Computed values

Compound	Space group	System	Method	Remark	Energy relative to the C2 order with 100% unlike pairs [meV/atom]
LaYSi₂O₇	No. 12	C2 atomic arrangement with 67% mixed pairs	SCAN	doubtful: it includes the strain energy of another functional's geometry	1.314